Computed values

Mo$_x$W$_{1-x}$Se$_2$ (x = 0.361) (space group P6$_3$/mmc, No. 194), chemically disordered alloy; r2SCAN+rVV10; mixing energy: -1.1 meV/atom; interaction parameter: -0.014 eV per shared site; density: 8.31 g/cm³; volume above Vegard's law: 0.0 %
Co$_x$Ir$_{1-x}$Al (x = 0.5) (space group Pm-3m, No. 221), chemically disordered alloy; r2SCAN; energy of formation: -0.79 eV/atom